We ran DFT (r2SCAN) on YHfPt2 (P4/mmm, tetragonal) and found that its unit-cell parameter a is 3.318 angstrom, its length of lattice vector c is 7.185 angstrom, its density is 13.81 g/cm³ and its mean nearest-neighbour distance is 2.877 angstrom.
When KZrCl3 (P63/mmc, hexagonal) is calculated with DFT (PBEsol), the V/N is 25 Å3/atom.
When Cu2CdSnS3Se (Cm, monoclinic) (Cm-ordered, unlike-pair fraction 50%) is calculated with PET-OMAD-S (machine-learned potential), the bulk elastic modulus is 63 GPa.
We ran vdW-DF-C09 on Ti5MoRh4 (P4/mmm) and found that its DOS near E_F (about ±0.2 eV) is 0.890 states/eV per atom.
When ordered In0.5Ga0.5P0.25Sb0.75 (P3m1, trigonal) (under 6 GPa) is calculated with r²SCAN0, the V/N is 27 Å3/atom.
When In3SbAs2 (Imm2, orthorhombic) is calculated with DFT (r2SCAN), the density is 5.566 g/cm³, the mean nearest-neighbour distance is 2.675 angstrom, the unit-cell parameter a is 4.426 angstrom, the lattice parameter b is 13.28 angstrom, the length of lattice vector c is 6.254 angstrom and the mean bond length between the Sb site and its 4 nearest neighbours is 2.814 angstrom.
When TiFe5B2 (Immm, orthorhombic) is calculated with DFT (r2SCAN) (remark: doubtful), the magnetic moment is 1.3 μB/atom.
When Tl4IrS4 (C2/m, monoclinic) is calculated with hybrid DFT (HSE06), the E_form is -0.2 eV atom⁻¹.
When Mg2Zn3Se2O3 (P1, triclinic) is calculated with DFT (PBEsol), the calculated smallest direct gap is 1.069 eV.
We ran DFT (r2SCAN) on TiVFeCo (F-43m, cubic) ((001) biaxial strain, ε_∥ = +1.6%, ε_⊥ = 0) (remark: doubtful) and found that its DOS near E_F (about ±0.2 eV) is 0.748 states/eV per atom, its avg. Fermi velocity v_F is 2.777 10⁵ m/s, its spin polarization near the Fermi level is 52.21 %, its maximum site-projected spin moment is 1.847 μB, its energy relative to the unstrained structure is 6.556 meV atom⁻¹ and its mean biaxial stress (tension positive) is 5.061 GPa.
We ran MACE-MPA-0 (machine-learned potential) on Pb4SnS5 (R-3m) and found that its E_form is -0.5 eV atom⁻¹.
When CaBi2TiO6 (R3, rhombohedral) (under 4 GPa) is calculated with LAK, the calculated smallest direct gap is 3.606 eV.